Calculated properties

formula & system & method & remark & isotropic ¹⁷O HFCC [MHz] & axial component of the ¹⁷O hyperfine tensor, (A∥ − A_iso)/2 [MHz] \\
\hline
monoclinic HfO₂ & La substitutional on Hf, charge +2, spin 3/2, about C1 symmetry, nucleus: O with 3 Hf at 2.13 to 2.28 Å and 1 O at 2.37 Å, with the most spin & r2SCAN on HSE06 geometries & a lower, rearranged state exists; in a test radical the isotropic part was over 25% off the all-electron value & -27.3 & -34.4 \\
alpha-quartz SiO₂ & B substitutional on Si, charge +1, spin 1, about C2 symmetry, nucleus: O with 2 Si at 1.60 to 1.62 Å, 3.49 Å from the atom with the most spin, mean of 2 alike & r2SCAN on HSE06 geometries & a lower, rearranged state exists; HSE06, which gave the structure, may spread the hole too far; in a test radical the isotropic part was over 25% off the all-electron value & -3.61 & -3.10 \\